DFT results

Compound, Symmetry, Case, Theory, Remark, Result
magnesium zinc selenide MgZn3Se4, P-43m, "Si replacing Se (Si(Se)), ordered alloy, chemical potentials referenced to the elemental phases", rev-vdW-DF2 with HSE06 band edges, not checked against measurements, energy of defect formation with the Fermi level at the gap centre 4.14 eV; most stable charge state with the Fermi level at midgap 0.00 e
EI fragmentation channel e⁻ + Nb(t-C4H9)Cl4 → NbCl4⁺ + t-C4H9 + 2 e⁻ in the gas phase, -, -, ωB97M-V//ωB97X-D3(BJ), not checked against measurements, "Eth (thermochemical, 0 K) 9.04 eV"
Na2Si2O5 glass, -, "one Ar atom, static geometry at the minimum-energy site of one simulation cell, centre 2.82 Å from the closest atom of the guest-free glass, closest contact Ar···Na = 2.89 Å", r2SCAN+rVV10, a learned potential made the glass, Ar Bader charge -0.02 e; largest single-atom displacement of the glass network 0.14 Å; glass strain energy 0.04 eV
clean Au(111), -, "ordered monolayer of the carboxylic acid C8H8O2 (R-COOH → RCOO* + ½ H2, R = benzyl), 4.58 molecules/nm², 2 per cell", optB88-vdW on rev-vdW-DF2 geometries, not checked against measurements; without the herringbone reconstruction, reaction energy per molecule relative to the uncoated surface and gas-phase molecules (negative = favorable) -0.35 eV
monoclinic ZrO2, -, "Ru replacing Zr (Ru(Zr)), charge +1, spin 3/2, about C1 symmetry, nucleus: O with 1 Ru at 1.91 Å and 2 Zr at 2.26 to 2.27 Å, 1.91 Å from the atom with the most spin", HSE06, -, smallest-magnitude principal value of the ¹⁷O hyperfine tensor -6.23 MHz; principal component of A(¹⁷O) with the second-largest magnitude 8.17 MHz; ¹⁷O A-tensor eigenvalue of largest magnitude -19.0 MHz; core contribution to the ¹⁷O Fermi contact term 9.54 MHz
amorphous ternary oxide containing indium and zinc in a mole ratio of 2 to 1, -, "In atom (bonded to 6 O; 3.89 Å from the defect) at an O vacancy holding one H (charge -1; as H on metal; the missing O was bonded to 2 In and 2 Zn; nearest metals Zn at 1.8 Å, In at 1.8 Å, Zn at 2.3 Å, In at 2.3 Å and Zn at 3.3 Å)", HSE06 on r2SCAN geometries, "such values missed their lab check, which had only other elements; a learned potential made the glass; the structure isn't a minimum in HSE06; it may ionize in a larger cell; metals trap two of the electrons, and in HSE06 such forms are almost never as stable as charge +1", ¹¹⁵In NQCC (C_Q) -165 MHz
magnesium cadmium telluride Mg3CdTe4, P-43m, "Ag replacing Cd (Ag(Cd)), ordered alloy", DD-RSH-CAM, "spin-orbit coupling matters here, and is left out; a charge may not be stable; less sure for a partly filled d or f shell; a lower state may be missing; this method missed its lab check", trap level Et − Ev (0/-1) 0.71 eV; trap depth Ec − Et (0/-1) 2.64 eV
4H-SiC, P63mc, "Ag replacing Si (Ag(Si)), 4H polytype, charge +1, spin 1, on the hexagonal site of Si, about C1 symmetry, nucleus: Ag with 4 C at 2.12 to 2.15 Å, part of the defect, 2.14 Å from the atom with the most spin", r2SCAN on HSE06 geometries, "transition-metal guests' couplings missed their lab check; the orbital term is left out, and may be large", ¹⁰⁷Ag dipolar hyperfine coupling T (A∥ = a_iso + 2T) 9.43 MHz